Calculated properties

| Crystal | Symmetry | Case | Method | Remark | Result |
|---|---|---|---|---|---|
| a-InGaZnO$_4$ (cooling rate 3 K/ps) | - | O atom (of a hydroxyl; neighbours Ga at 2.04 Å (which has 5 O), Zn at 2.16 Å (5 O), In at 2.18 Å (6 O); H at 1.001 Å; 1.0 Å from the defect) at interstitial H (charge +1; as a hydroxyl; nearest metals Zn at 2.3 Å, Ga at 2.4 Å, Zn at 2.4 Å, In at 2.6 Å and Zn at 2.7 Å) | LAK ΔSCF on r²SCAN geometries | a learned potential made the glass; without the cell's charged background, about 0.2 eV higher per unit of positive charge | core-level O 1s binding-energy shift (relative to its element's mean in the defect-free film) 0.96 eV |
| the gas-phase dissociative electron attachment e⁻ + ReF6 → ReF5⁻ + F | - | - | ωB97M-V//ωB97X-D3(BJ) | not checked against measurements | thermochemical threshold energy at 0 K 0.47 eV |
| amorphous In-Ga-Zn oxide (In:Ga:Zn = 3:1:2) | - | O atom (bonded to 2 In and 1 Ga; 2.60 Å from the defect) at interstitial H (charge -1; as H on metal; nearest metals Zn at 1.7 Å, Ga at 1.8 Å, In at 2.6 Å, Ga at 3.2 Å and Zn at 3.2 Å) | r²SCAN | such values missed their lab check; a learned potential made the glass; usually not the lowest form at this charge | quadrupole coupling C_Q of ¹⁷O 5.70 MHz; field-gradient asymmetry η 0.34 |
| β-Si$_3$N$_4$ | P6$_3$/m | P-P pair (P$_{Si}$–P$_{Si}$), charge -2, atom: P with 4 N at 1.53 to 1.71 Å, part of the defect | r²SCAN | - | Bader charge of P (ground state) 3.43 e |
| the reaction Mo(CH2CHCH2)Cp(CO)2* → Mo(CH2CCH2)Cp(CO)2* + H* on Mo(321) | - | - | optB88-vdW//rev-vdW-DF2 | the same calculation in rev-vdW-DF2 missed its lab check; the barrier may be too low, as DFT didn't follow the whole path; the barrier may be far too high, as the path may not begin at the reactant's lowest pose | activation barrier from the adsorbed reactant 0.54 eV; energy of the transition state relative to the gas-phase reactant -4.64 eV |
| gas-phase reaction CoCp(CO)(OH2) → CoCp(OH2) + CO | - | - | ωB97M(2)//PBE0-D3(BJ) | this method missed its lab check; a ground state's spin is unsure | bond dissociation enthalpy at 298 K 152.7 kJ/mol |
| reaction Ru(chd)* → Ru* + chd* on Ru(0001) precovered with 1.9 C6H6 per nm² | - | 1.59 nm² cell, chd: 1,3-cyclohexadiene | rev-vdW-DF2 | this method missed its lab check on clean surfaces' barriers; the saddle is mainly another motion than the bond's breaking | activation barrier from the adsorbed reactant 2.34 eV; reverse activation barrier from the separately adsorbed products 1.97 eV |
| solid C4H9F3Ge (SMILES [CH3][Ge]([CH3])([CH3])[C](F)(F)F) | - | molecular crystal, SG P21/m, 2 f.u./primitive cell, hypothetical packing modeled on the Si analog | r²SCAN+rVV10//rev-vdW-DF2 | the same calculation in rev-vdW-DF2 missed its lab check on differences between like compounds; melting and decomposition are ignored | log10 of the vapor pressure in Pa (-100 °C) -2.4; log10 of the vapor pressure in Pa (-50 °C) 1.4; log10 of the vapor pressure in Pa (0 °C) 3.7; log10 of the vapor pressure in Pa (25 °C) 4.5; sublimation temperature at a vapor pressure of 1 Torr 238 K |
| B2 MgAu | Pm-3m | - | GGA-PBEsol | not checked against measurements | squared Drude plasma energy 78.0 eV² |
| solid Si3O3Cl6 (SMILES Cl[Si]1(Cl)O[Si](Cl)(Cl)O[Si](Cl)(Cl)O1) | - | molecular crystal, sp. gr. P$\bar{1}$, Z(primitive) = 2 | r²SCAN-D4//rev-vdW-DF2 | the same calculation in rev-vdW-DF2 missed its lab check on differences between like compounds; melting and decomposition are ignored | log10 of the vapor pressure in Pa (-25 °C) 0.5; log10 of the vapor pressure in Pa (25 °C) 3.1; log10 of the vapor pressure in Pa (75 °C) 4.9; sublimation temperature at a vapor pressure of 1 Torr 277 K |
| clean Si(100)-p(2×2) surface with asymmetric dimers | - | surface Si atom (bonded to 3 Si, and to O of the adsorbate; 0.5 Å below the adsorbate-free surface's top heavy atom) beside intact adsorbed H2O2, surface coverage 0.85 nm⁻² | r²SCAN ΔSCF on r²SCAN+rVV10 geometries | at best metastable, as a reacted form is lower | core-level Si 2p3/2 binding energy (from the vacuum level of the adsorbate-free surface, calibrated to one measured line) 105.18 eV; core-level Si 2p3/2 binding-energy shift (relative to the substrate's own line) 0.94 eV; initial-state part of the Si 2p3/2 shift (relative to the substrate's own line) 0.82 eV; final-state (screening) part of the Si 2p3/2 shift (relative to the substrate's own line) 0.12 eV |
| cubic PdAl intermetallic | P2$_1$3 | chemical (antisite) disorder, S$_{LRO}$ = 0.75, versus 1 for the ordered crystal and 0 for random site occupancy | LDA on PBEsol geometries | - | density of states at the Fermi level 0.30 states/(eV atom); energy above the perfect crystal 0.179 eV/atom |
| gaseous Si(nPr)Cl3 | - | name: trichloro(propyl)silane | B2GP-PLYP-D3(BJ)//ωB97X-D3(BJ) | - | adiabatic electron affinity 0.25 eV |
| a-HfO$_2$ (6.7 OH/nm²) | - | reaction MoF6 → MoF5* + F* (with one of the surface's O pulled off it and onto the Mo in the product's settled form), lateral cell area 1.19 nm², under 10 Pa of gas | transition-state theory on r²SCAN+rVV10 | this method missed its lab check on sticking probabilities; a higher saddle may lie on the way; includes a rearrangement of the surface; one patch of a glass that a learned potential made; other bonds change too | log10 of the net rate per site in s⁻¹, ignoring competing reactions (150 °C) 4.2; log10 of the net rate per site in s⁻¹, ignoring competing reactions (250 °C) 4.2; log10 of the net rate per site in s⁻¹, ignoring competing reactions (350 °C) 4.1; log10 of the net rate per site in s⁻¹, ignoring competing reactions (450 °C) 4.1 |
| the aqueous cleavage of the Si-O bond of Si(OSi(OH)3)2(OH)-OSi(OH)3 (a cluster model of SiO2) by water | - | 3 further explicit waters, in pure water, associative path | ωB97M-V/SMD//B3LYP-D4 | this method missed its lab check | Gibbs energy of the reactant complex relative to the separated reactants (25 °C) 1.9 kJ/mol; Gibbs energy of the intermediate relative to the separated reactants (adduct, 25 °C) 72.5 kJ/mol; Gibbs energy of the second transition state relative to the separated reactants (Si-O breaks and H transfer, 25 °C) 79.8 kJ/mol; Gibbs energy of the product complex relative to the separated reactants (25 °C) 21.7 kJ/mol |
| shorted HfO$_2$-based FeCAP (Pca21 phase, (111) orientation) with VN(111) electrodes terminated by vanadium | - | abrupt monodomain MFM stack, ferroelectric of 6 cation layers, rs-VN strained to its lattice, P with respect to cubic fluorite | r²SCAN+rVV10 | not checked against measurements; the electrode is strained by up to 7.3%; an electrode reconstructed | out-of-plane electric field in the film (negative if it opposes the polarization) 1.1 MV/cm |
| a-InGaO (In:Ga = 3:1) | - | O atom (bonded to 2 In and 1 Ga; 3.10 Å from the defect) at an O vacancy holding two H (charge 0; as two H on metals; the missing O was bonded to 1 In and 2 Ga; nearest metals Ga at 1.8 Å, In at 2.2 Å, Ga at 2.5 Å, Ga at 2.9 Å and Ga at 3.5 Å) | HSE06 on r²SCAN geometries | such values missed their lab check; a learned potential made the glass | quadrupole coupling C_Q of ¹⁷O -5.51 MHz |
| c-In$_2$O$_3$ | - | substitutional B impurity at the In site (B$_{In}$), B displaced from the C2 In site (B_i–V_In-like), q = 0, 1×10²⁰ defects/cm³ | HSE06 (partly with r²SCAN force constants) + T-matrix and Boltzmann transport | the same calculation in r2SCAN missed its lab check | reduction of the lattice thermal conductivity at 300 K 32 %; added thermal resistivity at 300 K 36 m K/kW |
| α-cristobalite SiO2(101) with 2.4 OSiMe3 and 2.4 OH per nm² | - | band of the O-H stretch of OH bonded to Si (3 modes per cell), 1.6 nm² cell | r²SCAN+rVV10 | such values missed their lab check in r2SCAN+rVV10; one of several forms of this termination | harmonic wavenumber of the band's lowest mode 3786 cm-1; harmonic wavenumber of the band's highest mode 3800 cm-1 |
| LaCl$_3$ (10$\bar{1}$0) | - | lateral cell area of 1.96 nm² | HSE06-D3(BJ)//r²SCAN+rVV10 | - | highest occupied level of the slab (relative to vacuum) -8.57 eV; lowest unoccupied level of the slab (relative to vacuum) -2.87 eV |
| gaseous Nb(NtBu)Cl | - | name: (tert-butylimido)chloroniobium | ωB97M-V//ωB97X-D3(BJ) | a ground state's spin is unsure; spin-contaminated | change in the anion's energy on relaxing from the neutral's geometry -0.33 eV |
| zinc oxide ZnO | - | substitutional P impurity at the Zn site (P$_{Zn}$), defects of charge +3 at 1×10²⁰ cm⁻³, 300 K, single-mode relaxation time approximation, no scattering by free electrons or holes | PBEsol (partly with r²SCAN force constants) + T-matrix and Boltzmann transport | the same calculation in r2SCAN missed its lab check on dopants that give free carriers; the defect's scattering is probably a little low | phonon frequency (below which 50% of the heat is carried) 1.4 THz; phonon mean free path (below which 50% of the heat is carried) 180 nm |
| wurtzite AlN with La on 25% of the cation sites, with the dopants filling whole columns along c | - | stress-free, Al36La12N48 cell, single domain | r²SCAN+rVV10 | - | clamped-ion piezoelectric constant e33 -0.61 C/m²; internal-strain part of the piezoelectric constant e33 1.40 C/m²; clamped-ion elastic constant C33 396 GPa |
| beta-Ga$_2$O$_3$ | - | substitutional Mn impurity at the Ga site (Mn$_{Ga}$), charge +1, spin 3/2, on the Ga site with 6 O at a mean 2.00 Å, about Cs symmetry, nucleus: Ga with 6 O at 1.92 to 2.13 Å, 3.06 Å from the atom with the most spin, mean of 2 alike | r²SCAN on HSE06 geometries | the isotropic part lacks core polarization; in a test radical the isotropic part was over 25% off the all-electron value | isotropic ⁶⁹Ga hyperfine coupling a 20.5 MHz; axial ⁶⁹Ga hyperfine coupling b (A∥ = a + 2b) 1.21 MHz |
| chlorine-containing Σ = 3 (112)[1$\bar{1}$0] symmetrical tilt boundary in face-centred cubic Rh | - | substitutional solute on the Rh site, 1.41 atoms nm⁻² | r²SCAN | - | shortest Cl-Rh distance 2.34 Å; Bader charge of the Cl solute -0.39 e; expansion normal to the boundary, relative to the clean one 0.05 Å |
| the aqueous cleavage of the Ga-N bond of Ga(OH)2(H2O)-NHGa(OH)2(H2O) (a cluster model of GaN) by HF2⁻ with NH4⁺ | - | 3 further explicit waters, etchant at 1 mol/L, its parts already together, a path on which the metal first binds the new group | r²SCAN-D4/SMD//B3LYP-D4 | this method missed its lab check; includes the metal's uptake of water; the metal may hold too few waters; forms with a further bridge, which can be much lower, were left out | Gibbs energy of the product complex relative to the separated reactants (25 °C) -45.4 kJ/mol |
| gas-phase reaction RuCp(SiH3)(CO)2 → RuCp(CO)2 + SiH3 | - | - | a collision-limit estimate on CCSD(T)//PBE0-D3(BJ) | not checked against measurements | log10 of an upper bound on the high-pressure rate constant in s⁻¹ (200 °C) -15.6; log10 of an upper bound on the high-pressure rate constant in s⁻¹ (300 °C) -9.6; log10 of an upper bound on the high-pressure rate constant in s⁻¹ (400 °C) -5.4 |
| sinoite (Si$_2$N$_2$O) | - | oxygen divacancy (V$_{O}$–V$_{O}$), charge +1, spin 1/2, about Cs symmetry, nucleus: N with 3 Si at 1.69 to 1.78 Å, 1.69 Å from the atom with the most spin, mean of 2 alike | r²SCAN on HSE06 geometries | this charge is never the stable one | quadrupole coupling eQVzz/h of ¹⁴N -2.10 MHz; net spin on the atom (in its Voronoi cell) 0.060 electrons |
| monoclinic P21/c Hf$_{0.5}$Zr$_{0.5}$O$_2$ with 6.25% cation-site Lu doping and 1.56% of O sites vacant for charge compensation | - | lattice-matched to the polar phase's (111) plane under 0% biaxial strain, own minimum-energy orientation, cation disorder from a single Hf$_{15}$Zr$_{15}$Lu$_2$O$_{63}$ SQS | r²SCAN+rVV10 | the monoclinic phase is strongly distorted | effective coordination number of O 3.2; mean bond length of O 2.129 Å |
| cyclo[CH(O)CHCHCHCH]* → CHCHCHCHCHO* on Ir(111) | - | - | r²SCAN+rVV10//rev-vdW-DF2 | the same calculation in rev-vdW-DF2 missed its lab check | activation barrier from the adsorbed reactant 0.79 eV |
| freestanding Hf$_{0.5}$Zr$_{0.5}$O$_2$ membrane with (100) faces and 4 cation layers, derived from the monoclinic P21/c polymorph | - | Hf/Zr/Hf/Zr plane sequence, bare faces | r²SCAN+rVV10 | not checked against measurements; the k-mesh can miss a band edge | electron affinity (from the bulk band edge, mean of both faces) 3.57 eV |
| the gas-phase reaction Y(NiPr2)3 → Y(NiPr2)2 + NiPr2 | - | - | a collision-limit estimate on PBE0-D3(BJ) | not checked against measurements | log10 of an upper bound on the high-pressure rate constant in s⁻¹ (200 °C) -18.6; log10 of an upper bound on the high-pressure rate constant in s⁻¹ (300 °C) -11.6; log10 of an upper bound on the high-pressure rate constant in s⁻¹ (400 °C) -6.8 |